Simulation summary

RPBE//rev-vdW-DF2 gives AlI$_2$* → AlI* + I* on the Al-terminated Al$_3$Ti(110) surface an activation barrier from the adsorbed reactant of 0.23 eV.

PBEsol ΔSCF on r2SCAN geometries predicts that an interstitial H atom in cubic Y$_2$O$_3$ (charge -1, atom: O with 4 Y at 2.21 to 2.29 Å, 2.5 Å from the defect) (remark: such values missed their lab check) has a core-level O 1s binding-energy shift (relative to the perfect crystal) of -0.35 eV.

PBEsol on HSE06 geometries gives an interstitial C atom in monoclinic HfO$_2$ (P2$_1$/c) (charge +1, spin 1/2, about C1 symmetry, nucleus: Hf with 7 O at 2.05 to 2.34 Å and 1 C at 2.32 Å, 2.32 Å from the atom with the most spin) a net spin on the atom (in its Voronoi cell) of -0.003 electrons.

rev-vdW-DF2//r2SCAN+rVV10 predicts that the etch step (*Ge)2SiCl2 + Cl(g) → (*Ge)SiCl3 + *Ge• (Cl• breaking the Si-Ge back bond, from the Si side; once the site has reacted with 1 Cl2; Ge in place of two of the site's Si neighbours) on Si(100) 2×1 with both atoms of every dimer bearing one Cl (1.18 nm² supercell) (remark: not checked against measurements; includes the strain of a crowded layer; the path was followed in a higher electronic state; without the halogen atom's spin-orbit coupling) has a reaction energy (from the separated reactants to the product) of -2.60 eV.

r2SCAN+rVV10 predicts that Ba-alloyed SrTiO$_3$ perovskite with 1 Ba on the Sr sublattice per 4 formula units ((001) film at +3% biaxial strain, space group Pmm2) (remark: not checked against measurements; for one orientation of the dopants; its symmetry isn't settled) has a mean bond length of Ba of 2.830 Å, a shortest bond of Ba of 2.753 Å, an effective coordination number of Ba of 11.8, a largest displacement of Ba from its ideal site of 0.13 Å, a mean bond length of Sr of 2.779 Å and a shortest bond of Sr of 2.619 Å.

rev-vdW-DF2 predicts that SiCl$_2$I(a) → SiClI(a) + Cl(a) on NiSi(111)-Ni/Si (remark: this method missed its lab check) has an activation barrier from the adsorbed reactant of 0.21 eV.

DFT (PBEsol) predicts that an unsupported (100) film with a thickness of 0.78 nm, made of cubic Pt (Fm$\bar{3}$m) (4-monolayer film, J ∥ [001], 300 K) (remark: not checked against measurements) has a ballistic conductance per width (Fermi level shifted by -0.2 eV) of 16.6 G₀/nm, a ballistic conductance per width (Fermi level shifted by -0.1 eV) of 16.1 G₀/nm, a ballistic conductance per width (Fermi level shifted by +0.1 eV) of 14.4 G₀/nm and a ballistic conductance per width (Fermi level shifted by +0.2 eV) of 11.9 G₀/nm.

LC-ωPBE-D3(BJ)/SMD//B3LYP-D4 predicts that Si-H bond breaking in Si(OH)F$_2$-H (etch species: OH⁻, solvent: water) (1 M etchant, 3 more waters treated explicitly, associative channel) (remark: this method missed its lab check) has a Gibbs energy of the reactant complex relative to the separated reactants (25 °C) of -30.8 kJ/mol, a Gibbs energy of the first transition state relative to the separated reactants (Si-O forms and 2 H transfers, 25 °C) of 22.4 kJ/mol, a Gibbs energy of the first intermediate relative to the separated reactants (adduct, 25 °C) of -50.1 kJ/mol, a Gibbs energy of the second transition state relative to the separated reactants (Si-H breaks, 25 °C) of 25.2 kJ/mol, a Gibbs energy of the second intermediate relative to the separated reactants (with the bond broken and a new group on the center, 25 °C) of 10.3 kJ/mol and a Gibbs energy of the third transition state relative to the separated reactants (2 H transfers, 25 °C) of 15.0 kJ/mol.

r2SCAN+rVV10 gives the reaction O-H* + MgCp2 → O-Mg(C5H5)* + CpH (first ligand exchange) on low-cristobalite SiO$_2$(101) with 4.9 single silanol groups per square nanometre (1.63 nm² supercell) a zero-point correction to the activation barrier (from the adsorbed state) of -0.11 eV, a zero-point correction to the transition-state energy (relative to the separated reactants) of -0.12 eV, a zero-point correction to the adsorption energy before reaction of -0.01 eV and a zero-point correction to the reaction energy (from the separated reactants to the separated products) of -0.03 eV.

B3LYP-D4/C-PCM predicts that the first intermediate in the aqueous cleavage of the Si-O bond of Si(OH)3-OSiH3 (a cluster model of SiO2) by water (helped by H2SO4) (3 further explicit waters, etchant at 1 mol/L, its parts already together, associative path; at this point: adduct) has a Si-O distance (bond to the leaving group) of 1.876 Å.

r2SCAN-D4//ωB97X-D3(BJ) gives electron-impact ion-pair formation from gas-phase SnHI$_2$ giving SnHI⁺ and I⁻ (remark: not checked against measurements) a thermochemical threshold energy at 0 K of 7.10 eV.

LAK + Boltzmann transport with a constant mean free path gives hexagonal LaAuGe (P6$_3$mc) (geometry optimized at the r²SCAN level) (remark: not checked against measurements) a transverse orbital magnetoresistance Δρ/ρ (averaged over three axes, with field times mean free path at 100 T nm) of 1.4 %, a transverse orbital magnetoresistance Δρ/ρ (averaged over three axes, with field times mean free path at 1000 T nm) of 90 %, a longitudinal orbital magnetoresistance Δρ/ρ (averaged over three axes, with field times mean free path at 100 T nm) of 0.037 % and a longitudinal orbital magnetoresistance Δρ/ρ (averaged over three axes, with field times mean free path at 1000 T nm) of 0.79 %.

r2SCAN on r2SCAN+rVV10 geometries gives the reaction Si-H + H2 → Si-H + H2 of one molecule with one Si-H bond in amorphous SiCN:H dielectric whose H atomic fraction is 39% (represented by Si$_{36}$N$_{22}$C$_{28}$H$_{54}$) (at one 1.49 Å Si–H bond selected for a low transition-state energy, attacked Si coordinated by 1 H, 2 N and 1 C, leaving H by 1 Si) (remark: barely checked against measurements; the glass is a bond-switching model; other bonds change too; probably about 0.2 eV too low, to judge by coupled cluster on molecules) a transition-state energy (relative to the free gas and the empty glass) of 2.45 eV and an activation barrier (from the molecule's lowest state beside the bond) of 2.48 eV.

r2SCAN-D4//ωB97X-D3(BJ) predicts that gaseous ZrOI2 (name: diiodooxozirconium) (remark: not checked against measurements; probably a little low, as the bonds to iodine come out too short) has a vertical electron affinity of 2.11 eV and an anion vertical detachment energy of 2.35 eV.

ωB97M-V//PBE0-D3(BJ) gives the gas-phase reaction [AgCl]2 → 2 AgCl (remark: not checked against measurements) a dissociation enthalpy at 298 K of 178.9 kJ/mol, a Gibbs energy of reaction at 298 K and 1 bar of 138 kJ/mol, a Gibbs energy of reaction at 500 K and 1 bar of 109 kJ/mol and a Gibbs energy of reaction at 700 K and 1 bar of 81 kJ/mol.

a mean-field microkinetic model on optB88-vdW//rev-vdW-DF2 (worse than guessing on published processes) predicts that thermal ALD of Mo on Mo(110) using MoF$_6$ and SiH$_4$ (doses: 10 Pa for 2 s then 100 Pa for 10 s, with 5 s purges) (remark: this model missed its lab check; some by-products' volatility is assumed; self-limited growth) has a net Mo growth per cycle (100 °C) of 8.0 atoms/nm², a net Mo growth per cycle (200 °C) of 7.9 atoms/nm², a net Mo growth per cycle (300 °C) of 11 atoms/nm² and a net Mo growth per cycle (400 °C) of 12 atoms/nm².